Computed values

Within r2SCAN+rVV10 with HSE06 band edges, P-421m BaSe3(100) on P-3m1 Cs2PtC2(11-20) is found to have a VBO (film − the substrate) of -1.17 eV and a CBO (film − the substrate) of -0.83 eV.